First-principles data

Lu2MoO6 in No. 121 by vdW-DF-cx -> reciprocal of the direction-averaged inverse hole effective mass 2.268 m₀
ZrSnPtTe6 in Cm by LDA -> N(E) within ~0.2 eV of EF 0.262 states/eV per atom
Cs3TlF4 in R3m by PBEsol -> minimum optical phonon frequency ω_min at the Γ point (imaginary modes negative) 35.59 cm^-1, average high-frequency dielectric constant 2.720, directionally averaged long-wavelength refractive index 1.649, linear birefringence (e-ray index minus o-ray index) 0.011
Pb4SSe2Te in No. 10, -0.8% biaxial strain in the (001) plane by r2SCAN -> unit cell dimension a 7.560 Å, lattice parameter b 4.366 Å, c lattice constant 7.674 Å, D_calc 7.958 g/cm³, average nearest-neighbor distance ⟨dNN⟩ 3.072 Å, distance from sulfur to the closest atom in its first coordination shell 3.064 Å